Computed values

Calculations on a defect pair of C replacing As and a Ga vacancy defect in zinc blende gallium arsenide (F-43m) (net spin 1 μB at charge -1 and 2 μB at charge -2, in a metastable form at charge -1) with hybrid DFT (HSE06) (remark: may be a broken-symmetry spin state; the pair isn't bound at some charges; such values missed their lab check) yield an effective phonon energy at charge -1, -1/-2 configuration coordinate of 10 meV, a lattice relaxation energy in charge state -2, starting from the relaxed structure of charge state -1 of 0.20 eV, a HR factor, q = -2, starting at the q = -1 geometry of 16, an effective phonon energy at charge -2, -1/-2 configuration coordinate of 12 meV and an emission FWHM at 0 K for electron capture in charge state -1 of 0.11 eV.
With DD-r2SCAN, we obtain for Sc replacing Zr in monoclinic zirconia (P21/c) (net spin 1 μB at charge 0 and 0 μB at charge -1) (remark: the same atoms are lower as another defect; such values missed their lab check) an effective phonon energy at charge 0, 0/-1 configuration coordinate of 36 meV, a lattice relaxation energy in charge state -1, starting from the relaxed structure of charge state 0 of 1.36 eV, a HR factor, q = -1, starting at the q = 0 geometry of 31, an effective phonon energy at charge -1, 0/-1 configuration coordinate of 40 meV and an emission FWHM at 0 K for electron capture in charge state 0 of 0.60 eV.
With hybrid DFT (HSE06), we obtain for a defect pair of Li replacing Ga and an O vacancy defect in β-gallium oxide (on the Ga site with 4 O neighbours at a mean 1.84 Å and the O site with 3 Ga neighbours at a mean 1.91 Å, net spin 2 μB at charge +2 and 1 μB at charge +1) (remark: such values missed their lab check) an effective phonon energy at charge +2, +2/+1 configuration coordinate of 34 meV, a lattice relaxation energy in charge state +1, starting from the relaxed structure of charge state +2 of 1.25 eV, a HR factor, q = +1, starting at the q = +2 geometry of 29 and an effective phonon energy at charge +1, +2/+1 configuration coordinate of 38 meV.